DFT results

G₀W₀@r2SCAN predicts that monoclinic Ga2Se3 (on the r2SCAN structure) has a calculated VBM–CBM gap of 2.49 eV. In experiments on Ga2Se3 (Cc), the band gap is 2.04 eV (β, 77 K, indirect, electroabsorption).
PBEsol predicts that K2AgIn3Se6 [C2/c] has a heat of formation of -0.72 eV/atom.